Calculated properties

Calculations on an In atom (with a share of the trapped electrons; neighbours O at 2.12, 2.19, 2.26, 2.45 and 2.65 Å; nearest metal Ga at 2.79 Å; 1.64 Å from the defect) at an O vacancy (charge 0; the missing O was bonded to 2 In and 1 Ga; nearest metals In at 1.6 Å, Ga at 1.7 Å, In at 2.6 Å, In at 3.3 Å and In at 3.6 Å) in amorphous indium gallium oxide with an atomic In:Ga ratio of 2:1 with DFT (r2SCAN) (remark: such values missed their lab check, which had only other elements; a learned potential made the glass) yield a C_Q (e²qQ/h) of ¹¹⁵In of 263 MHz and a quadrupolar asymmetry parameter ηQ of 0.11.